Au2CuSbSe4 (space group I-42m, #121) | AM05 | density of electronic states g(E) within roughly 0.2 eV on either side of the Fermi level 0.480 states/eV per atom
Ta3W2 (space group I4/mmm, #139) | revTPSS | density of electronic states g(E) within roughly 0.2 eV on either side of the Fermi level 0.877 states/eV per atom
CdAlB4 (space group Immm, #71), at the lattice parameters of MgAlB4 | MVS | density of electronic states g(E) within roughly 0.2 eV on either side of the Fermi level 0.111 states/eV per atom
Ba2SrCaCu (space group P4/mmm, #123) | r2SCAN+SOC | density of electronic states g(E) within roughly 0.2 eV on either side of the Fermi level 0.915 states/eV per atom
Ru7Pt (space group P-6m2, #187) | r²SCAN | density of electronic states g(E) within roughly 0.2 eV on either side of the Fermi level 0.830 states/eV per atom
δ′-niobium nitride, under 10 GPa pressure | LDA | density of electronic states g(E) within roughly 0.2 eV on either side of the Fermi level 0.194 states/eV per atom | average Fermi velocity 5.066 10⁵ m/s
In2GaTe3 (space group P-3m1, #164), +2% biaxial strain parallel to (0001) | LDA | density of electronic states g(E) within roughly 0.2 eV on either side of the Fermi level 0.407 states/eV per atom
WTaSi2 (space group P-6m2, #187) | PBEsol | density of electronic states g(E) within roughly 0.2 eV on either side of the Fermi level 0.469 states/eV per atom | average Fermi velocity 4.764 10⁵ m/s | VRH shear modulus G 56.08 GPa | Young's modulus (Voigt–Reuss–Hill average) 154.3 GPa | elastic modulus C11 210.7 GPa | elastic modulus C12 182.5 GPa
Cr3Si (trichromium silicide) (space group Fm-3m, #225), +1.6% axial strain in the [001] direction | r²SCAN (remark: doubtful) | density of electronic states g(E) within roughly 0.2 eV on either side of the Fermi level 0.661 states/eV per atom | average Fermi velocity 2.496 10⁵ m/s | near-EF spin polarization -99.98 % | largest on-site spin moment 2.154 Bohr magnetons | E_strain 1.683 meV/atom | σ (uniaxial, tension positive) 2.425 GPa
Cd5Zn (space group P-6m2, #187), at the lattice parameters of Mg5Zn | r²SCAN | density of electronic states g(E) within roughly 0.2 eV on either side of the Fermi level 0.353 states/eV per atom | intraband plasma frequency ωp (isotropic average) 8.151 eV | ħω_p,ab 7.549 eV | bare c-axis plasma frequency ωp,c 9.238 eV | product of resistivity and electron mean free path, averaged over directions 9.870 10⁻¹⁶ Ω m² | ρ0λ within the basal plane 10.94 10⁻¹⁶ Ω m²
ScLaInSn (space group F-43m, #216) | LDA | density of electronic states g(E) within roughly 0.2 eV on either side of the Fermi level 1.042 states/eV per atom | average Fermi velocity 3.196 10⁵ m/s
HfSc3Co2 (space group Fmm2, #42) | HSEsol | density of electronic states g(E) within roughly 0.2 eV on either side of the Fermi level 0.666 states/eV per atom
SrIrZn2 (space group R3m, #160) | SCAN | density of electronic states g(E) within roughly 0.2 eV on either side of the Fermi level 0.484 states/eV per atom | average Fermi velocity 4.420 10⁵ m/s
Lu2PtAg (space group P4/mmm, #123) | LDA (VWN) | density of electronic states g(E) within roughly 0.2 eV on either side of the Fermi level 0.574 states/eV per atom | average Fermi velocity 6.368 10⁵ m/s
ZrTi2PdO (space group I4/mcm, #140) | OFR2 | density of electronic states g(E) within roughly 0.2 eV on either side of the Fermi level 0.836 states/eV per atom
YAuGe (space group P63mc, #186) | LDA (VWN) | density of electronic states g(E) within roughly 0.2 eV on either side of the Fermi level 0.254 states/eV per atom